[GGA-PBEsol] CaHgSb (P-62m), (10-10) surface, 13.8 Å film: mean distance to the nearest neighbour = 3.022 Å, distance between the film's outermost nuclei = 11.73 Å, shortest distance between two atoms = 2.871 Å
[GGA-PBEsol] TiN, (001) slab, 8.4 Å thick layer: mean distance to the nearest neighbour = 2.034 Å, distance between the film's outermost nuclei = 6.410 Å, shortest distance between two atoms = 1.966 Å
[r²SCAN] α-Nb2C (Pnma), (100) slab, 16.3 Å thick layer: mean distance to the nearest neighbour = 2.157 Å, distance between the film's outermost nuclei = 15.01 Å, shortest distance between two atoms = 2.087 Å
[PBE+D3(BJ)] NbWMoS6 (Cm), nanosheet, 2L: mean distance to the nearest neighbour = 2.412 Å, height between the outermost atoms = 9.068 Å, mean spacing of the layers = 5.901 Å
[GGA-PBEsol] NiAs-type CrTe, (11-20) slab, 6.1 Å thick layer: mean distance to the nearest neighbour = 2.695 Å, distance between the film's outermost nuclei = 4.164 Å, shortest distance between two atoms = 2.680 Å
[GGA-PBEsol] Cr2GaC MAX phase (P63/mmc), (10-10) slab, 7.4 Å thick layer: mean distance to the nearest neighbour = 2.085 Å, distance between the film's outermost nuclei = 6.420 Å, shortest distance between two atoms = 1.917 Å
[GGA-PBEsol] PtCoSi4 (R-3m), (11-20) surface, 7.7 Å film: mean distance to the nearest neighbour = 2.324 Å, distance between the film's outermost nuclei = 6.016 Å, shortest distance between two atoms = 2.262 Å
[GGA-PBE] Pt2Si (I4/mmm), (100) slab, 6.0 Å thick layer: mean distance to the nearest neighbour = 2.439 Å, distance between the film's outermost nuclei = 3.932 Å, shortest distance between two atoms = 2.429 Å
[GGA-PBE] TlSe (P63/mmc), (10-10) surface, 4.5 Å film: mean distance to the nearest neighbour = 2.964 Å, distance between the film's outermost nuclei = 2.067 Å, shortest distance between two atoms = 2.964 Å
[GGA-PBE] rutile VO2, (100) slab, 11.5 Å thick layer: mean distance to the nearest neighbour = 1.855 Å, distance between the film's outermost nuclei = 11.11 Å, shortest distance between two atoms = 1.746 Å
[PBE+D3(BJ)] AsSbSeTe2 (R3m), sheet, 2 layers: mean distance to the nearest neighbour = 2.882 Å, height between the outermost atoms = 16.47 Å, mean spacing of the layers = 9.649 Å
[GGA-PBE] Hf2ZrSe5Te, sheet: mean distance to the nearest neighbour = 2.702 Å, height between the outermost atoms = 3.466 Å, lattice constant a = 3.816 Å, lattice constant b = 19.80 Å, mean distance from Se to its 3 nearest neighbours = 2.690 Å
[GGA-PBE] AlAs, (110) slab, 10.1 Å thick layer: mean distance to the nearest neighbour = 2.464 Å, distance between the film's outermost nuclei = 8.549 Å, shortest distance between two atoms = 2.442 Å
[GGA-PBE] In2Ga2AlAs5 (R3m), (11-20) slab, 6.3 Å thick layer: mean distance to the nearest neighbour = 2.529 Å, distance between the film's outermost nuclei = 4.956 Å, shortest distance between two atoms = 2.447 Å
[r²SCAN] cuprite-type Ag2O, (111) slab, 10.9 Å thick layer: mean distance to the nearest neighbour = 2.059 Å, distance between the film's outermost nuclei = 9.559 Å, shortest distance between two atoms = 2.028 Å
[GGA-PBEsol] alpha-NaS, (10-10) slab, 11.0 Å thick layer: mean distance to the nearest neighbour = 2.451 Å, distance between the film's outermost nuclei = 8.787 Å, shortest distance between two atoms = 2.126 Å
[GGA-PBE] AgCu2Sn (P21/m), (100) slab, 10.0 Å thick layer: mean distance to the nearest neighbour = 2.646 Å, distance between the film's outermost nuclei = 8.411 Å, shortest distance between two atoms = 2.503 Å
[GGA-PBE] SnSe2 (I-42d), (110) slab, 13.4 Å thick layer: mean distance to the nearest neighbour = 2.524 Å, distance between the film's outermost nuclei = 13.30 Å, shortest distance between two atoms = 2.358 Å
[GGA-PBEsol] PdAu (R-3m), (10-10) slab, 6.5 Å thick layer: mean distance to the nearest neighbour = 2.733 Å, distance between the film's outermost nuclei = 5.516 Å, shortest distance between two atoms = 2.675 Å
[GGA-PBEsol] CoZn (P-6m2), (11-20) slab, 6.4 Å thick layer: mean distance to the nearest neighbour = 2.376 Å, distance between the film's outermost nuclei = 5.343 Å, shortest distance between two atoms = 2.274 Å
[GGA-PBEsol] BeAlB (F-43m), (110) slab, 5.2 Å thick layer: mean distance to the nearest neighbour = 2.092 Å, distance between the film's outermost nuclei = 3.639 Å, shortest distance between two atoms = 2.041 Å
[GGA-PBEsol] CaPd2As2, thin (100)-oriented layer, slab thickness of about 9 Å, indexed in the ordered cell, As atoms nearest the surface replaced with P: mean distance to the nearest neighbour = 2.484 Å, height between the outermost atoms = 6.382 Å, distance from a replaced site to the nearest atom of the rest of the film = 2.366 Å
[GGA-PBEsol] TaSiAs (P4/nmm), (100) slab, 8.7 Å thick layer: mean distance to the nearest neighbour = 2.567 Å, distance between the film's outermost nuclei = 7.022 Å, shortest distance between two atoms = 2.455 Å
[GGA-PBEsol] NbC (P63/mmc), (11-20) slab, 6.2 Å thick layer: mean distance to the nearest neighbour = 2.119 Å, distance between the film's outermost nuclei = 4.624 Å, shortest distance between two atoms = 2.092 Å
[GGA-PBEsol] CuAl3 (P-3m1), (10-10) slab, 9.6 Å thick layer: mean distance to the nearest neighbour = 2.552 Å, distance between the film's outermost nuclei = 7.336 Å, shortest distance between two atoms = 2.477 Å
[GGA-PBE] rock salt LuBi, (001) slab, 12.5 Å thick layer: mean distance to the nearest neighbour = 3.075 Å, distance between the film's outermost nuclei = 9.756 Å, shortest distance between two atoms = 3.018 Å
[DFT-LDA] bridgmanite (MgSiO3), (001) slab, 9.5 Å thick layer: mean distance to the nearest neighbour = 1.804 Å, distance between the film's outermost nuclei = 8.826 Å, shortest distance between two atoms = 1.656 Å
[GGA-PBE] FeNiB2 (Pmc21), (010) slab, 11.8 Å thick layer (remark: doubtful): mean distance to the nearest neighbour = 1.935 Å, distance between the film's outermost nuclei = 10.60 Å, shortest distance between two atoms = 1.699 Å
[GGA-PBEsol] V2Al5 (P4/mbm), (100) slab, 9.0 Å thick layer: mean distance to the nearest neighbour = 2.616 Å, distance between the film's outermost nuclei = 8.208 Å, shortest distance between two atoms = 2.579 Å
[GGA-PBE] RuCo (P-3m1), (10-10) slab, 4.6 Å thick layer: mean distance to the nearest neighbour = 2.473 Å, distance between the film's outermost nuclei = 2.919 Å, shortest distance between two atoms = 2.405 Å
[GGA-PBEsol] BaCu2As2 (I4/mmm), (100) surface, 6.3 Å film: mean distance to the nearest neighbour = 2.538 Å, distance between the film's outermost nuclei = 4.523 Å, shortest distance between two atoms = 2.315 Å
[GGA-PBE] AgCrTe2 (R3m), (11-20) slab, 8.2 Å thick layer: mean distance to the nearest neighbour = 2.682 Å, distance between the film's outermost nuclei = 6.717 Å, shortest distance between two atoms = 2.625 Å